## Ca3CuN2O in P4/mmm, (110) surface, 12.3 Å film
DFT (r2SCAN) results
work function: 3.37 eV

## orthorhombic AgIr3La2Sb4 in C222, no. 21, As_Sb (site 3 of 3), sublattice concentration 1/12
DFT (r2SCAN) results
density of states within about 0.4 eV of the Fermi level: 0.443 states/eV per atom

## hexagonal InPtCe in P-62m, no. 189, (10-10)-oriented surface, 13.0 Å thick
DFT-PBEsol results
surface energy: 1.45 J/m2

## MgYSn2 in I4/mmm, (100) surface, 9.0 Å film
DFT (r2SCAN) results
surface energy: 0.71 J/m2